Simulation summary

| formula | space group | system | functional | mean width of the phonons, as a share of their frequency, in r2SCAN with dispersion forces at 300 K [%] | share of the lattice thermal conductivity that is tunnelling between modes at 300 K by the Boltzmann equation in r2SCAN [%] |
|---|---|---|---|---|---|
| Tb<sub>6</sub>MgO<sub>6</sub>Cl<sub>8</sub> | P-3m1, No. 164 | temperature: 300 | Boltzmann equation in r2SCAN+rVV10 | 1.5 | 1 |